Computed values

compound & symmetry & theory & result \\
\hline
Sr3Ca2Ga2 & C2/m & DFT-r2SCAN & enthalpy of formation -0.28 eV atom⁻¹ \\
CuMn2O6 & P-31m & r2SCAN+U & Cu local moment -0.97 μ_B; Mn local moment 2.52 μ_B; O local moment -0.29 μ_B \\
Sc2NiPd & P4/mmm & DFT-r2SCAN & Sc 3d contribution to N(E_F) in states per eV per Sc atom 0.58; Ni 3d contribution to N(E_F) in states per eV per Ni atom 0.49; Pd 4d contribution to N(E_F) in states per eV per Pd atom 0.17 \\
K3Ce2TmS6 & C2/m & r2SCAN+rVV10 & enthalpy of formation -2.16 eV atom⁻¹ \\
MgAl2 & P63/mmc & DFT-r2SCAN & calculated band gap 0.00 eV \\
CeIr2Ge2 & P4/nmm & DFT-r2SCAN & Fermi-level DOS including spin-orbit effects 0.71 per eV per atom \\
Y4CoNi3 & Pmm2 & DFT-r2SCAN & shear modulus G 23.2 GPa; Young's modulus E 63.0 GPa; Poisson coefficient 0.36; ρ_calc 6.01 g cm⁻³; bulk modulus B 71.5 GPa; universal elastic anisotropy index 0.80 \\
SrGe & Cmcm & DFT-r2SCAN & average Bader volume of Sr 21.7 Å³; average Bader volume of Ge 36.0 Å³ \\